Calculated properties

Compound; Symmetry; Case; Method; Remark; Result
bare β-Si3N4(0001); -; reaction HfCl4 → HfCl3* + Cl* (dissociative adsorption), 1.50 nm² cell; HSE06-D3(BJ)//r²SCAN+rVV10; not checked against measurements; energy change from the separated reactants to the product, at the best site located -6.80 eV
Ru in place of one Rh atom 4.5 Å below the stepped Rh(211) surface; -; -; r²SCAN+rVV10 on rescaled rev-vdW-DF2 geometries; "the same calculation in rev-vdW-DF2 missed its lab check on pure metals; the slab may have a lower magnetic state"; substitutional energy of Ru at the Rh site (μ_Ru and μ_Rh from the pure solids) 0.06 eV
gadolinium-doped tetragonal ZrO2 (space group P42/nmc) with Gd on 12.5% of its cation sites and compensating vacancies on 3.12% of its O sites; -; stress-free, one quasi-random Zr28Gd4O62 cell; DFT (r2SCAN); "the same calculation in r2SCAN+rVV10 missed its lab check; the tetragonal cell is distorted, and is tetragonal only on average; the cell is held, and may deform if free"; "ε_r^S (static, mean) 36.5; minimum principal value of the static relative permittivity tensor at fixed strain 30.2; intermediate principal clamped static permittivity ε^S 35.3; largest principal static dielectric constant at fixed strain 44.0"
methylated amorphous SiO2 (a model of SiOCH), with 2.8 Si-CH3 and 1.4 OH per nm², carrying the product of O-H* + Ru(cymene)(chd) → O-Ru(cymene)(chd·H)*; -; reaction Ru(cymene)(chd·H)* + H2 → RuH(cymene)(chd·H)* + H* (with that H on an atom that held the fragment), 1.45 nm² cell; HSE06-D3(BJ)//r²SCAN+rVV10; "not checked against measurements; a lower path may exist; one patch of a glass that a learned potential made; the slab may have a lower form"; "activation barrier relative to the adsorbed state 1.01 eV; E_TS relative to the separated reactants 0.91 eV"
bare W(110); -; "reaction MoO2Cl2 → MoOCl2* + O* at a full inhibitor layer of butanethiol (bound by BuSH → C4H9* + S* + ½ H2; 2.7 per nm²), 1.48 nm² cell, gas at 10 Pa"; transition-state theory on rev-vdW-DF2//r²SCAN+rVV10; "not checked against measurements; from a constrained structure, not a true saddle; the adsorbed precursor is ionized, so this holds only at about one per cell; the inhibitors move aside, over an unknown barrier; with estimated vibrations"; "log10(net TOF / s⁻¹) at 250 °C, without competing reactions 4.2; log10(net TOF / s⁻¹) at 400 °C, without competing reactions 4.2; log10(net TOF / s⁻¹) at 550 °C, without competing reactions 2.5"
gas-phase reaction SiMe4 + HF → SiMe3F + CH4; -; -; PBE0-D3(BJ); -; "magnitude of the imaginary vibrational frequency at the first-order saddle point 845 cm⁻¹; F-H distance of the breaking bond at the TS 1.234 angstrom; Si-C distance of the breaking bond at the TS 2.193 angstrom; C-H distance of the forming bond at the TS 1.288 angstrom; Si-F distance of the forming bond at the TS 2.055 angstrom"
isolated K atom on defective free-standing ML 1H-WS2 (one V_S, upper S sublayer); -; -; RPBE on r²SCAN+rVV10 geometries; not checked against measurements; "penetration barrier from above, relative to the landing site 11.39 eV; permeation barrier through the sheet from the lower side, relative to the adsorption site where the atom lands 11.05 eV"
copper dialuminide (CuAl2); I4/mcm; freestanding 1.1-nm-thick (100)-oriented thin film, 11 atomic layers, both faces Al-terminated and cut 1.09 Å above the next Al layer, 300 K, current along [010]; PBEsol on rescaled r²SCAN geometries; not checked against measurements; "ballistic-limit G/W 12.7 G₀/nm; ballistic conductance normalised to cross-sectional area 0.894 ×10¹⁵ S/m²; ratio of ballistic conductance per cross-sectional area to that of the bulk 0.937; (σ/τ)/(σ/τ)_bulk at equal constant τ 0.824"
a Si dangling bond (backed by two Ge and one Si) with P in place of the Si near the interface of HfO2/SiO2 on Si0.75Ge0.25(001) strained to Si; -; 0.6 Å into the Si0.75Ge0.25 from interface 4, the lower (001) face of Si0.75Ge0.25 against SiO2; hybrid DFT (HSE06); one site in one model; "net magnetic moment (spin only) in charge state 0 0.00 μ_B; nearest-neighbor distance of the P atom, to Si, charge state 0 2.327 angstrom; net atomic charge on the P atom from IAO population analysis, charge state 0 -0.24 e"
gaseous Al(C2H5)2(CH3); -; 10 Pa in 100 Pa of N2; unimolecular rate theory on r²SCAN-D4//PBE0-D3(BJ); the same calculation in ωB97M-V missed its lab check on main-group rates; "log10(k_tot/s⁻¹) for one-step unimolecular decomposition at 100 °C -3.3; log10(k_tot/s⁻¹) for one-step unimolecular decomposition at 200 °C 0.1; log10(k_tot/s⁻¹) for one-step unimolecular decomposition at 300 °C 2.3; log10(k_tot/s⁻¹) for one-step unimolecular decomposition at 400 °C 3.9; T at which k_uni,tot = 0.01 s⁻¹ (one-step decomposition) 135 °C"
gas-phase reaction AlCl2(NMe2) → AlCl(NMe2) + Cl; -; -; PBE0-D3(BJ); -; "Al-Cl bond length to the leaving ligand in the reactant 2.084 angstrom; sum of Wiberg-Mayer bond orders to the leaving ligand 0.94; relaxed force constant of the breaking bond 265 N/m; atoms-in-molecules (AIM) charge on the leaving ligand in the reactant -0.82 e; D_e (frozen fragment geometries) 491 kJ mol⁻¹"
ScAl; Pm-3m; Cl trapped at a vacancy of Al, Cl next to 1 Al and 4 Sc; DFT (r2SCAN); -; "Cl LVM energy (lowest of 3 modes, fixed host) 22 meV; second-lowest of the three local vibrational mode energies of Cl (host atoms fixed) 37 meV; vibrational quantum hν of Cl in a rigid host (stiffest of three modes) 37 meV"
TiN (100), bare; -; "reaction [C5H9O2]* + Ru(EtCp)2 → EtCp* + [C5H9O2]Ru(EtCp)* (Ru(EtCp)2 = bis(ethylcyclopentadienyl)ruthenium) at a full inhibitor layer of pivalic acid (bound by tBuCOOH → C5H9O2* + ½ H2; 3.9 per nm²), less one molecule per cell,, 1.78 nm² cell, gas at 10 Pa"; transition-state theory on rev-vdW-DF2//r²SCAN+rVV10; "not checked against measurements; a lower path may exist; a structure isn't fully relaxed; from a constrained structure, not a true saddle; its electronic state is in doubt; the final products' energy is unknown; with estimated vibrations"; "log10(net TOF / s⁻¹) at 150 °C, without competing reactions -84.4; log10(net TOF / s⁻¹) at 250 °C, without competing reactions -68.5; log10(net TOF / s⁻¹) at 350 °C, without competing reactions -57.6"
the aqueous equilibrium [Ta(C2O4)(OH)3(H2O)] ⇌ [Ta(C2O4)(OH)4]⁻ + H⁺; -; ligand, in any protonation state: oxalate; r²SCAN-D4/SMD//B3LYP-D4 with 12 explicit outer waters; "the same calculation in ωB97M-V/SMD missed its lab check; the method's mean absolute error on like measurements is 2.6 log units"; pKa (25 °C) -1.2
gas-phase reaction Nb(CH3)3Cl2 → Nb(CH2)(CH3)Cl2 + CH4; -; -; ωB97M(2)//PBE0-D3(BJ); the same calculation in ωB97M-V missed its lab check on main-group barriers; enthalpy barrier at 298 K for one step 141.0 kJ mol⁻¹
interstitial C at the (011) twin boundary in C54 TiSi2; -; 0.88 solute atoms per nm², with a the shortest axis and c the longest; RPBE; not checked against measurements; segregation energy from the same sort of site in bulk TiSi2 (negative if bound) at the most stable site -0.13 eV